Computed values

Calculations on Zn on Hf's site in HfZrO4 (space group P-1) (an ordered alloy, with the pure elements as reservoirs) with HSE06 (remark: a hybrid suits this metal reservoir poorly; not checked against measurements) yield a formation energy ΔEf with the Fermi level at the center of the bandgap of 7.73 eV, an energetically most favorable charge state, Fermi level halfway between VBM and CBM of -2 e, a defect formation energy ΔHD,q (q = 0, EF = EV) of 10.44 eV and a defect formation energy ΔHD,q (q = -2, EF = EV) of 13.18 eV.